First-principles data

| Crystal | Space group | System | Method | Remark | Result |
|---|---|---|---|---|---|
| 4H-SiC | - | chlorine atom occupying a carbon lattice site paired with a silicon vacancy (Cl_C–V_Si), hk configuration, Si(h) and C(k) sites, total magnetic moment 1 μ_B for q = +2 and 2 μ_B for q = +1 | r²SCAN | the spin is unsure; may be a broken-symmetry spin state; such values missed their lab check | emission width at 0 K (electron capture at charge +2) 0.33 eV |
| initially bare TiN(100), then modified (added F: 1.4 per nm²) | - | recoil ejection of TiF from the surface, kick along the outward normal to the group TiF as a whole, which has 5 Ti-N bonds to the surface and whose Ti lies 1.83 Å below the highest atom, 0.71 nm² cell at 0 K | r²SCAN | - | mean length of its Ti-N bonds to the surface (before the kick) 2.17 Å; Ti-F bond length within the group (before the kick) 1.83 Å; total Bader charge of the group (before the kick) 1.30 e; Bader charge of the kicked Ti (before the kick) 1.99 e; mean Bader charge of the N bonded to it (before the kick) -1.71 e |
| a-InZnO (In:Zn = 2:1) | - | O atom (bonded to 3 In and 1 Zn at 2.04 to 2.24 Å), quenched structure 3, no defects | LAK on r2SCAN geometries | such values missed their lab check; a learned potential made the glass | quadrupole coupling C_Q of ¹⁷O -1.14 MHz |
| interstitial O defect in the near-interface region of an Al2O3/4H-SiC(0001) stack | - | 5.2 Å into the amorphous Al2O3 from interface 2, the C face, (000-1), of 4H-SiC against Al2O3, bonded to 2 Al at charge 0, bonded to 3 Al at charge -2 | TASK | one site in one model; one charge is only metastable; its depth differs with its charge; the same calculation in HSE06 missed its lab check | transition level above valence band of 4H-SiC (-1/-2) -0.67 eV |
| baddeleyite-type HfO2 | - | tin atom occupying a hafnium lattice site paired with a nitrogen interstitial defect (Sn_Hf–N_i), charge 0, spin 1/2, about C1 symmetry, nucleus: Hf with 7 O at 2.10 to 2.26 Å and 1 N at 2.25 Å, 2.25 Å from the atom with the most spin | HSE06 | the isotropic part lacks core polarization | principal ¹⁷⁷Hf hyperfine value (smallest in size) -8.20 MHz; principal ¹⁷⁷Hf hyperfine value (middle in size) -13.2 MHz; principal ¹⁷⁷Hf hyperfine value (largest in size) -14.1 MHz |
| Si-O bond cleavage in SiF2-O of ring SiF2O(SiH2O)3 by H3PO4 in water (SiO2 cluster model) | - | 1 M etchant, 3 more waters treated explicitly, associative channel | r2SCAN-D4/SMD//B3LYP-D4 | this method missed its lab check; a structure keeps a stray imaginary mode | Gibbs energy of the second transition state relative to the separated reactants (H transfer, 25 °C) 47.4 kJ/mol |
| Ta2N | P-31m, no. 162 | Zn in solid solution, chemical potentials bounded by the elemental phases or spontaneous vacancy formation, competing compounds not considered | PBEsol on r2SCAN geometries | not checked against measurements | equilibrium activation energy of diffusion as an interstitial, from its most stable site (Ta-rich) 4.53 eV; equilibrium activation energy of diffusion as an interstitial, from its most stable site (N-rich) 6.12 eV |
| Zn-Zr co-doped wurtzite GaN with 16.7% Zn and 16.7% Zr on the cation sites | - | ε = 0% (biaxial), (0001) film, Ga32Zn8Zr8N48 SQS supercell, collective wurtzite-to-wurtzite inversion via the layered-hexagonal geometry | r2SCAN+rVV10 | - | volume per cation site (at the transition state) 23.15 Å³; c/a ratio (at the transition state) 1.534; theoretical band gap (at the transition state) 1.81 eV |
| fluorinated MgO(111), with 13.1 bridging F per nm² | - | recoil ejection of Mg from the surface, kick along the outward normal to the Mg atom, which has 3 Mg-O and 3 Mg-F bonds to the surface and lies 0.96 Å below the highest atom, 0.91 nm² cell at 0 K, one trajectory after a recoil of 16.58 eV | r2SCAN molecular dynamics | - | magnetic moment within the Mg's atomic spheres (at 37.94 fs) 0.11 μB; magnetic moment within the Mg's atomic spheres (at 45.22 fs) 0.17 μB; magnetic moment within the Mg's atomic spheres (at 55.34 fs) 0.23 μB; magnetic moment within the Mg's atomic spheres (at 66.87 fs) 0.19 μB; magnetic moment within the Mg's atomic spheres (at 77.29 fs) 0.15 μB |
| gas-phase ligand-exchange TS for WBr5 + SiH(CH3)3 → WHBr4 + SiBr(CH3)3 | - | doublet pathway | ωB97X-D3(BJ) | - | W-Br distance (breaking bond) 2.61 Å; W-Br Mayer bond order (breaking bond) 0.62; Si-H distance (breaking bond) 1.80 Å; Si-H Mayer bond order (breaking bond) 0.26; W-H distance (forming bond) 1.73 Å; W-H Mayer bond order (forming bond) 0.60 |
| α-cristobalite SiO2(101) surface with 4.9 single silanol groups per nm² | - | band of the O-H stretch of hydrogen-bonded OH bonded to Hf (one mode per cell) at the reacting site before the step O-Hf(C5H5)(NMe2)(OH)* + H2O → O-Hf(C5H5)(OH)2* + HNMe2 (earlier: HfCp(NMe2)3 binds at O-H and loses NMe2 as HNMe2, then H2O replaces the grafted group's NMe2 with OH, releasing HNMe2), computational cell 1.6 nm² in area | PBEsol | not checked against measurements | infrared intensity (per cell, field normal to the surface) 96 km/mol |
| amorphous As2Se3 network | - | reaction As-As + HCl → As-Cl + H-As of one molecule with one As-As bond, at one 2.55 Å bond picked for a low transition state, with the attacked As bonded to 2 Se and 1 As, and the leaving As to 1 Se and 2 As at angles of 85° and 101° to the bond, with the molecule beside it, before it reacts | r2SCAN+rVV10 | a learned potential made the glass | Bader charge of the attacked As 0.36 e; Bader charge of the leaving As 0.23 e; Bader charge of the molecule's Cl -0.43 e; Bader charge of the transferred H 0.33 e |